Calculated properties

crystal & symmetry & system & theory & result \\
\hline
In5 Sn3 & #123 & neutral vacant indium site (Va_In) (site 1 of 3), 32-atom cell, Sn-rich & r²SCAN & defect formation energy 0.32 eV \\
TiMoSe4 & - & sheet & v2-sregTM & work function 5.79 eV \\
Al1 Au2 Ti5 & #139 & - & r²SCAN+SOC & calculated band gap 0.00 eV \\
C1 Ni2 & #140 & - & BEEF-vdW & volume 8.9 Å³ per atom \\